SbH⁺ formation from gas-phase SbHCl (e⁻ + SbHCl → SbH⁺ + Cl + 2e⁻) was studied in B2GP-PLYP-D3(BJ)//ωB97X-D3(BJ) (remark: not checked against measurements), where its thermochemical threshold energy at 0 K equals 11.67 eV.
Within HSE06 on r²SCAN geometries, an In atom (bonded to 6 O at 2.09 to 2.26 Å) in amorphous In-Ga-Zn-O (In:Ga:Zn = 3:2:1) (defect-free, quenched sample 1) (remark: such values missed their lab check, which had only other elements; a learned potential made the glass) is found to have a quadrupole coupling C_Q of ¹¹⁵In of -167 MHz.
Within r²SCAN+SOC, rhombohedral LuHCl (space group R-3m, rhombohedral) (r2SCAN structure) (remark: without dispersion, so weakly bound layers or chains may lie too far apart) is found to have a ballistic conductance per area (across the (0001) plane) of 0.0177 ×10¹⁵ S/m², a ballistic conductance per area (across the (10-10) plane) of 0.116 ×10¹⁵ S/m², a ballistic conductance per area (across the (11-20) plane) of 0.116 ×10¹⁵ S/m² and a ballistic conductance per area (across the (10-11) plane) of 0.115 ×10¹⁵ S/m².
Within r²SCAN, the recoil ejection of F from the surface of Si(100)-(2×1), with one H on each dimer atom, then modified (H replaced by F: 5.1 per nm²) (kick along the outward normal to the F atom, which has 1 F-Si bond to the surface and is outermost, 1.18 nm² cell at 0 K) is found to have a length of its F-Si bond to the surface (before the kick) of 1.61 Å and a Bader charge of the kicked F (before the kick) of -0.85 e.